DFT results

C12H24Cl2CuN4O18Sr2 (P-1) | r²SCAN+rVV10 | mean Bader basin volume V_Bader of Sr 16.6 Å^3 | mean Bader basin volume V_Bader of Cu 9.9 Å^3 | mean Bader basin volume V_Bader of C 7.3 Å^3 | mean Bader basin volume V_Bader of O 17.5 Å^3 | mean Bader basin volume V_Bader of N 14.1 Å^3 | mean Bader basin volume V_Bader of H 2.7 Å^3
Cs3F9Hg2Pb (P-3m1) | hybrid DFT (HSE06) | calculated smallest direct band-gap energy Eg,dir 3.94 eV | bandgap calculated with spin–orbit coupling (SOC) 2.61 eV | calculated direct band gap with SOC 3.87 eV
La2MgIr4Ge3 (P-4m2) | DFT (r2SCAN) | interband contribution to ε2 at 3 eV 15 | interband contribution to ε2 at 5 eV 8.8
CoSc2Si3 (Cm) | DFT (r2SCAN) | C46 -12.2 GPa
Ba4La3SrTe8 (R-3m) | r²SCAN+rVV10 | electric field gradient (EFG) Vzz at strontium nuclei 0.51 ×10²¹ V/m² | electric field gradient asymmetry η at the strontium nucleus 0.00 | magnitude of e²qQ/h at the Sr site 3.78 MHz | highest Sr NQR frequency 0.630 MHz | electric field gradient (EFG) Vzz at lanthanum nuclei 0.68 ×10²¹ V/m² | electric field gradient asymmetry η at the lanthanum nucleus 0.18
AuGaY (P-6m2) | DFT (r2SCAN) | N_4d(EF) of Y in states/(eV·Y atom) 0.51 | N_5d(EF) of Au in states/(eV·Au atom) 0.049 | N_4s(EF) of Ga in states/(eV·Ga atom) 0.017 | N_4p(EF) of Ga in states/(eV·Ga atom) 0.19
CaFO4Ru (C2/m) | DFT (r2SCAN) | conduction-band effective mass at 13° from the a axis 3.2 m_e | effective electron mass at 13° to the ab-plane normal 4.7 m_e | electron m* (∥ b) 5.0 m_e
BiCaMg2P (P3m1) | r²SCAN+rVV10 | energy separation ΔE to the next valence band 0.00 eV
CoZnGe (P4/nmm) | DFT (r2SCAN) | plasma frequency ωp 4.85 eV | square root of the mean-square Fermi velocity 5.38 ×10⁵ m/s | ρ0 × λ 11.8 ×10⁻¹⁶ Ω m² | min. plasma freq. 4.81 eV | largest principal plasma frequency 4.87 eV | resistivity–mean free path product along the best axis 11.3 ×10⁻¹⁶ Ω m²
BeSnTh (P63/mmc) | DFT (r2SCAN) | plasma frequency ωp 2.80 eV | square root of the mean-square Fermi velocity 6.13 ×10⁵ m/s | ρ0 × λ 39.3 ×10⁻¹⁶ Ω m² | min. plasma freq. 2.57 eV | largest principal plasma frequency 2.91 eV | resistivity–mean free path product along the best axis 36.4 ×10⁻¹⁶ Ω m²
Ba4Bi3CuO12 (I4/mmm) | r²SCAN+U | number of 5p electrons per barium atom in filled states 5.9 | centroid of the occupied Ba 5p PDOS (EF = 0) -11.77 eV | number of 6s electrons per bismuth atom in filled states 1.0 | centroid of the occupied Bi 6s PDOS (EF = 0) -9.39 eV | number of 6p electrons per bismuth atom in filled states 1.1 | centroid of the occupied Bi 6p PDOS (EF = 0) -5.08 eV
F6FeRb2Tl (P21/c) | r²SCAN+U | minimum Fe–F interatomic distance 1.95 angstrom | minimum Tl–F interatomic distance 2.67 angstrom | minimum Rb–F interatomic distance 2.82 angstrom